First-principles data

Crystal; System; Theory; Remark; Result
reaction Ir(acac)(CO)2* → Ir(CO)2* + acac* on Ir(111) precovered with 7.4 Si per nm²; 1.61 nm² cell, acac: acetylacetonate; harmonic transition-state theory on RPBE//rev-vdW-DF2; may be too fast, as any rise to the separated fragments isn't counted; "log10 of the forward rate constant in s⁻¹ at 200 °C 12.8; log10 of the forward rate constant in s⁻¹ at 300 °C 13.1; log10 of the forward rate constant in s⁻¹ at 400 °C 13.1; log10 of the reactive sticking coefficient at 300 °C -2.0"
non-polar orthorhombic (Pbcn) Hf0.5Zr0.5O2 with Sn on 18.8% of the cation sites; stress-free, one quasi-random Hf13Zr13Sn6O64 cell; r²SCAN; not checked against measurements; relative energy with respect to the ferroelectric Pca2_1 phase -21.3 meV per formula unit
gas-phase reaction WO2(OiPr)2 → WO2(OH)(OiPr) + propene; -; CCSD(T)//PBE0-D3(BJ); not checked against measurements; ΔH_rxn at 298 K 74.8 kJ mol⁻¹
an isolated pair of neutral P and In atoms; lowest electronic state found, spin-unrestricted; scalar-relativistic r2SCAN; -; "number of excess majority-spin electrons at a distance of 0.7 Å 0.00; number of excess majority-spin electrons at a distance of 0.8 Å 0.00; number of excess majority-spin electrons at a distance of 0.9 Å 0.00; number of excess majority-spin electrons at a distance of 1 Å 0.00; number of excess majority-spin electrons at a distance of 1.1 Å 0.00; number of excess majority-spin electrons at a distance of 1.2 Å 0.00"